Computed values

crystal	space group	case	method	remark	result
Al4In2P5Sb	P3m1	+0.5% biaxial strain in the (10-10) plane	r2SCAN	-	strain energy 0.547 meV per atom; average in-plane stress (σxx + σyy)/2 (tensile > 0) 0.751 GPa
Cd4ZnS4Se	P1	-1.5% uniaxial strain along [010]	PET-OMAD-S (machine-learned potential)	-	strain energy 0.922 meV per atom; uniaxial stress (tension positive) -0.793 GPa
beta-Li3PO4	Pmn21	-1% uniaxial strain along [100]	mBEEF	-	strain energy 0.478 meV per atom; uniaxial stress (tension positive) -1.155 GPa
BaSrZr2O6	Imm2	+2% uniaxial strain along [100], other dimensions held	r2SCAN	-	strain energy 4.597 meV per atom; uniaxial stress (tension positive) 5.389 GPa
chalcopyrite CuBS2	-	+3.38% shear strain between [110] and [001]	r2SCAN	-	strain energy 4.374 meV per atom; tangential stress 2.956 GPa
WTiZr2Si4	Pm	+2.25% biaxial strain in the (001) plane	PET-OMat-S (machine-learned potential)	-	strain energy 14.49 meV per atom; average in-plane stress (σxx + σyy)/2 (tensile > 0) 5.920 GPa
Zr2Sn3SSe9	P3m1	+3% uniaxial strain along [11-20], other dimensions held	r2SCAN+D3(BJ)	-	strain energy 7.687 meV per atom; uniaxial stress (tension positive) 3.149 GPa
CuPTe3	P42/mnm	-1.5% biaxial strain in the (001) plane	MACE-MPA-0 (machine-learned potential)	-	strain energy 0.796 meV per atom; average in-plane stress (σxx + σyy)/2 (tensile > 0) -0.315 GPa
Sr2Rh4NiP3	P-4m2	+2% biaxial strain in the (100) plane, other dimensions held	PBEsol	doubtful	strain energy 12.24 meV per atom
Ca2Au2Ga3Al	Cm	+3.6% uniaxial strain along [100], other dimensions held	MACE-MPA-0 (machine-learned potential)	-	strain energy 7.670 meV per atom; uniaxial stress (tension positive) 3.236 GPa
V2NbTiN4	P4/mmm	-1% biaxial strain in the (110) plane	PET-MAD-S 1.6 (machine-learned potential)	-	strain energy 3.944 meV per atom; average in-plane stress (σxx + σyy)/2 (tensile > 0) -6.880 GPa
Cd3GeS3Te	Amm2	-1.5% biaxial strain in the (001) plane	PET-OMAD-S (machine-learned potential)	-	strain energy 1.677 meV per atom; average in-plane stress (σxx + σyy)/2 (tensile > 0) -0.697 GPa
Nb3GeO6	P6322	-0.8% biaxial strain in the (0001) plane	SevenNet-l3i5 (machine-learned potential)	-	strain energy 1.476 meV per atom; average in-plane stress (σxx + σyy)/2 (tensile > 0) -2.127 GPa
AlAuSc	P-62c	+1.6% biaxial strain in the (10-10) plane, other dimensions held	HSE06	doubtful: the k-mesh, or the interpolation on it, may be too coarse	strain energy 7.237 meV per atom
AuSr2AsO6	C2/m	-0.75% biaxial strain in the (010) plane	MACE-MPA-0 (machine-learned potential)	-	strain energy 0.847 meV per atom; average in-plane stress (σxx + σyy)/2 (tensile > 0) -1.316 GPa
NbS3-I	-	+1.6% biaxial strain in the (001) plane	r2SCAN+D3(BJ)	-	strain energy 4.811 meV per atom; average in-plane stress (σxx + σyy)/2 (tensile > 0) 2.631 GPa
W7Ta	P4/mmm	+2% biaxial strain in the (100) plane, other dimensions held	GFN1-xTB (tight binding)	-	strain energy 28.55 meV per atom; average in-plane stress (σxx + σyy)/2 (tensile > 0) 12.68 GPa
Cu5Ge	C2/m	-2.4% biaxial strain in the (100) plane	MACE-MPA-0 (machine-learned potential)	-	strain energy 9.117 meV per atom; average in-plane stress (σxx + σyy)/2 (tensile > 0) -4.923 GPa
Au3Co2Ti3	P-62m	+2.25% shear strain between [11-20] and [0001]	EAM (force field)	-	strain energy 1.142 meV per atom; tangential stress 1.003 GPa
Ti2NbWC3	Cm	+2.4% biaxial strain in the (001) plane	PBEsol	-	strain energy 17.66 meV per atom; average in-plane stress (σxx + σyy)/2 (tensile > 0) 10.13 GPa
AuTa4C2As	P-6m2	-0.8% biaxial strain in the (0001) plane	r2SCAN	-	strain energy 2.326 meV per atom; average in-plane stress (σxx + σyy)/2 (tensile > 0) -2.951 GPa
SnPb4S3Se2	I4/mmm	+2% uniaxial strain along [110]	PET-MAD-S 1.6 (machine-learned potential)	-	strain energy 3.606 meV per atom; uniaxial stress (tension positive) 2.061 GPa
alpha-WLa2O6	-	-2.25% biaxial strain in the (001) plane, other dimensions held	r2SCAN	-	strain energy 14.96 meV per atom; average in-plane stress (σxx + σyy)/2 (tensile > 0) -7.364 GPa
Sn2Ge2SeTe3	Cm	+1.5% shear strain between [010] and [001]	PBEsol	-	strain energy 0.673 meV per atom; tangential stress 0.521 GPa